Simulation summary

Crystal, Space group, Method, Total magnetic moment per atom [Bohr magnetons per atom]
orthorhombic iron fluoride Fe2F7, Imma, PBE+U, 0.11
tetragonal Li5Ni2O2F5, I4/mmm, r2SCAN+U, 0.00